Calculated properties

crystal; symmetry; case; functional; remark; result
4-formula-unit SrTiO3 perovskite supercell with 3 Ba substituted for Sr; -; lowest arrangement found, (111) film clamped to the lattice of SrRuO3, space group Pm; r2SCAN+rVV10; "not checked against measurements; for one orientation of the dopants"; "O contribution to the valence band maximum 0.99; CBM Ti fraction 0.91; CBM O fraction 0.07"
amorphous SiO2 with 4.1×10¹⁴ OH/cm²; -; "reaction O-H* + Hf(OtBu)4 → O-Hf(OtBu)3* + tBuOH (Hf(OtBu)4 = tetrakis(tert-butoxo)hafnium) at a full inhibitor layer of trimethoxy(propyl)silane (bound by Si(nPr)(OMe)3 + H* → SiC5H13O2* + CH4O; 2.8 per nm²), surface cell area 1.45 nm²"; ωB97M-V//r2SCAN+rVV10; "not checked against measurements; from a constrained structure, not a true saddle; one patch of a glass that a learned potential made; the slab has a lower form"; "ETS relative to the separated reactants 3.21 eV; reaction barrier from the adsorbed state 4.23 eV"
orthorhombic ZrO2; No. 29; Ar_i defect; r²SCAN; the guest may have taken a host atom's site; "nearest-neighbor Ar-Zr distance (charge state +3) 2.47 angstrom; nearest-neighbor Ar-Zr distance (charge state +2) 2.47 angstrom"
pristine Ru(0001) against a methylated amorphous SiO2 model of SiOCH bearing 2.8 Si-CH3 and 1.4 OH groups per nm²; -; initial uptake of bis(ethylcyclopentadienyl)ruthenium with no inhibitor, p_precursor = 10 Pa; transition-state theory on optB88-vdW//r2SCAN+rVV10 (no better than guessing on published processes); "r2SCAN+rVV10 missed its lab check on sticking probabilities; first steps on ideal surfaces, not a film's selectivity; one patch of a glass that a learned potential made; the slab may have a lower form; this approach missed its lab check on selectivity; uptake on Ru(0001) may be too high; uptake on SiOCH may be too high"; "log10 of the Ru(0001)/SiOCH uptake rate ratio at 250 °C 14.7; log10 of the Ru(0001)/SiOCH uptake rate ratio at 350 °C 12.4"
Σ5 (001) twist grain boundary in CsCl-type RuAl; -; -; GGA-PBEsol; "not checked against measurements; a lower structure may exist; the work of separation may be too high"; work of separation per unit area 4.08 J/m^2
WOF4 + SiH4 → WH(SiH3O)F4 addition transition state in the gas phase; -; on the S = 0 spin surface; ωB97X-D3(BJ); -; "breaking Si–H bond length 1.75 angstrom; Mayer bond index of the breaking Si···H bond 0.42; forming W–H bond length 1.83 angstrom; Mayer bond index for the forming W-H bond 0.52; forming Si–O bond length 1.93 angstrom; Mayer bond index for the forming Si-O bond 0.55"
gaseous NiH⁻; -; triplet, anion of: nickel monohydride; ωB97X-D3(BJ); a ground state's spin is unsure; "Hirshfeld charge on Ni -0.75 e; Hirshfeld charge on H -0.25 e; Hirshfeld Nα − Nβ for the Ni atom 1.91; Hirshfeld Nα − Nβ for the H atom 0.09"
reactant complex of the gas-phase abstraction WH2Cp2 + NH2 → WHCp2 + NH3; -; spin doublet; ωB97X-D3(BJ); -; "W–H separation for the bond that undergoes scission in the reaction 1.70 angstrom; Mayer bond order for the tungsten–hydrogen bond that undergoes cleavage in the reaction 0.90; N–H distance (bond formed in the reaction) 3.10 angstrom; Mayer bond index of the N-H bond that the reaction creates 0.00"
[Fe(C2H6O7P2)(OH)(H2O)3](aq); -; "octahedral, sextet, ligand bound by 2 phosphoryl O, protonated at alcohol O and phosphoryl O ×2; ligand, in any protonation state: 1-hydroxyethane-1,1-diphosphonate"; B3LYP-D4/C-PCM with 12 explicit outer waters; -; "mean length of the Fe–O bonds to the ligand's phosphoryl donors 2.021 angstrom; average Fe–O(hydroxide) bond length 1.890 angstrom; d_avg(Fe–OH₂) 2.114 angstrom; number of hydrogen bonds accepted from the solute by outer-shell water molecules 6; H-bond count with outer waters (solute as acceptor) 7"
gas-phase reaction Si(CH3)3(OCH3) + Si(OH)(OSiH3)3 → Si(CH3)3(OSi(OSiH3)3) + CH3OH; -; "second reactant: a molecular model of a lone silanol; surface modeled: silica"; ωB97M-V//ωB97X-D3(BJ); not checked against measurements; ΔH‡(298 K) relative to separated reactants on the singlet surface 86.0 kJ/mol
amorphous InGaZnO4 of low density (5.53 g/cm³); -; "O atom (bonded to 2 In, 1 Ga and 1 Zn; 2.60 Å from the defect) at interstitial H (charge -1; as a hydroxyl; nearest metals Zn at 2.4 Å, Ga at 2.4 Å, Ga at 2.5 Å, Ga at 2.6 Å and In at 2.7 Å)"; r²SCAN; "not checked against measurements; a learned potential made the glass; metals trap two of the electrons, and in HSE06 such forms are almost never as stable as charge +1; includes a lasting rearrangement of the glass; without the cell's charged background, about 0.2 eV higher per unit of positive charge; with the core hole its sign may differ"; "initial-state ΔBE(O 1s) vs. the O mean in the defect-free film -0.08 eV; initial-state ΔBE(O 1s) vs. the same atom without the defect -0.48 eV"
polar orthorhombic (Pca21) Hf0.5Zr0.5O2 with Mg on 3.12% of the cation sites and compensating vacancies on 1.56% of the O sites; -; (111) film, -2% biaxial strain, Zr16Hf15MgO63 SQS cell, single domain, axis 1 = long axis, axis 3 ∥ P (fluorite reference); LDA; not checked against measurements; "C11 434 GPa; C22 410 GPa; C33 388 GPa; C23 144 GPa; C13 151 GPa; C12 188 GPa"
the reaction CH2C(CH)CH2* → CH2C(C)CH2* + H* on Si-terminated tetragonal MoSi2(112); -; -; rev-vdW-DF2; -; "C–H distance in the transition state, breaking bond 1.65 angstrom; modulus of the imaginary harmonic frequency of the transition structure on a rigid slab 905 cm⁻¹; net charge on the adsorbate at the saddle point (Bader partitioning) -2.07 e; ZPE correction to the forward barrier -0.16 eV"
Ge(100)-(2×1), with one H on each dimer atom; -; etch step (*Ge)2(*GeH)GeH + H2O(g) + H2O(g) → (*Ge)2(*GeH)Ge(OH) + H2(g) + H2O(g) (H2O replacing H, with a second H2O as the proton's relay), 1.28 nm² cell; transition-state theory on rev-vdW-DF2//r2SCAN+rVV10; r2SCAN+rVV10 missed its lab check on barriers; "log₁₀ of the surface reaction rate constant k (s⁻¹) from the adsorbed state at 25 °C -12.6; log₁₀ of the surface reaction rate constant k (s⁻¹) from the adsorbed state at 250 °C -3.0; log₁₀ of the surface reaction rate constant k (s⁻¹) from the adsorbed state at 600 °C 2.0"
amorphous phase of In-Ga-Zn-O with 2:3:1 cation stoichiometry; -; "O atom (bonded to 3 Ga; 3.40 Å from the defect) at interstitial H (charge -1; as H on metal; nearest metals Ga at 1.6 Å, In at 2.2 Å, Ga at 3.0 Å, Zn at 3.0 Å and Ga at 3.3 Å)"; HSE06 on r2SCAN geometries; "such values missed their lab check; a learned potential made the glass; usually not the lowest form at this charge; includes a lasting rearrangement of the glass"; nuclear quadrupole coupling constant C_Q of ¹⁷O 5.84 MHz
a shorted capacitor of tetragonal (P42/nmc) HfO2 (100) between Ti-ended TiN(111) electrodes; -; 8 cation planes thick, clamped to the polar phase's lattice, pseudocubic indices, fourfold axis in the plane along the polar phase's long axis, rock-salt TiN strained to fit the film, abrupt single-domain model; PBEsol on r2SCAN+rVV10 geometries; not checked against measurements; "relative energy E_rel (reference: same electrode/film/electrode stack with a polar film) 40 meV per formula unit; part of the energy relative to the polar capacitor that comes from the two interfaces and the field -0.42 J/m²"
decomposition of N2H4* to NH2NH* + H* on the (110) surface of molybdenum precovered with ethylbenzene at 1.7 molecules per square nanometer; -; 1.75 nm² cell, PhEt: ethylbenzene; harmonic transition-state theory on optB88-vdW//rev-vdW-DF2; "the same calculation in rev-vdW-DF2 missed its lab check on clean surfaces' barriers; the search may have missed a lower arrangement of the layer; any barrier to entering the layer is left out"; log10 of the reactive sticking coefficient at 300 °C, neglecting site blocking by the layer 0.0
amorphous phase of In-Ga-Zn-O with 4:1:1 cation stoichiometry; -; "In atom (neighbours O at 2.05, 2.15, 2.17 and 2.30 Å; H at 1.86 Å; nearest metal Zn at 3.42 Å; 1.86 Å from the defect) at an O vacancy holding one H (charge +1; as H on metal; the missing O was bonded to 2 In and 1 Ga; nearest metals In at 2.0 Å, In at 2.2 Å, Ga at 2.9 Å, In at 3.3 Å and In at 3.9 Å)"; r²SCAN; "not checked against measurements; a learned potential made the glass; includes a lasting rearrangement of the glass; without the cell's charged background, about 0.2 eV higher per unit of positive charge; with the core hole its sign may differ"; "initial-state ΔBE(In 1s) vs. the In mean in the defect-free film 0.15 eV; initial-state ΔBE(In 1s) vs. the same atom without the defect 0.32 eV"
substitutional S on Al sites at the NiAl(110)/O-terminated α-quartz SiO2(0001) coincidence interface; -; solute substitution for Al at a distance of 0.8 Å from the interface plane, one solute per 1.74 nm², 15:8 surface-cell coincidence, 30° rotation, strain on SiO2 2.9% and 0.8%; r²SCAN; "not checked against measurements; an idealized interface, with no sites tried inside the SiO2; the partner has distorted; a lower, rearranged form isn't counted; the solute relaxes over 1 Å off that site"; bulk-to-segregation-site energy difference for the solute, substitutional in bulk NiAl as reference (negative = exothermic segregation) -2.74 eV
the second transition state in the aqueous cleavage of the Si-Ge bond of SiH(GeH3)(OH)-GeH3 (a cluster model of SiGe) by water; -; "3 further explicit waters, in pure water, direct path with no adduct; at this point: H transfer"; ωB97M-V/SMD//B3LYP-D4; -; "IAO charge on the central Si atom 1.24 e; IAO-derived partial atomic charge on the Ge being displaced -0.18 e"
heavily B-doped 4H-SiC (P6_3mc) with 6.25% substitution on the C sublattice (3.0×10²¹ cm⁻³); -; ordered array of neutral impurities on quasi-cubic (k) sites, 4 nearest-neighbor Si, pure host's r2SCAN lattice, local symmetry 3m, spin-orbit coupling neglected; LAK on r2SCAN geometries; "not checked against measurements; another form is close in energy, and other methods may prefer it; its carriers are neither clearly free nor bound; the valence band edge is ill-defined"; "dopant-induced shift ΔE of the lowest-lying sublevel of the minority-spin valence-band edge -0.225 eV; share of the valence-band-edge spectral weight in its lowest-energy split component (minority spin) 51 %; doping-induced valence-band-edge shift ΔEv for the second-lowest split component (minority spin) 0.911 eV; VBM spectral weight in the second lowest of its split levels (minority spin) 43 %"
reaction AlH(N(CH3)2)2* → Al(N(CH3)2)2* + H* on Al/Ni-terminated NiAl(110); -; -; optB88-vdW//rev-vdW-DF2; this method puts whole depositions too far uphill; energy of reaction with all species adsorbed separately 0.05 eV
gas-phase electron-impact dissociative ionization Ru(CO)3(NH3) + e⁻ → NH3⁺ + Ru(CO)3 + 2e⁻; -; -; B2GP-PLYP-D3(BJ)//ωB97X-D3(BJ); not checked against measurements; thermodynamic energy threshold E_thr at 0 K 11.61 eV
gaseous MgO; -; name: magnesium monoxide; binary-encounter-Bethe (BEB) theory on Hartree-Fock orbitals with an ωB97M-V threshold; "not checked against measurements; spin-contaminated"; "total EI cross section (50 eV) 4.42 Å²; total EI cross section (70 eV) 4.42 Å²; total EI cross section (100 eV) 4.16 Å²; total EI cross section (200 eV) 3.21 Å²; total EI cross section (500 eV) 1.86 Å²; total EI cross section (1000 eV) 1.13 Å²"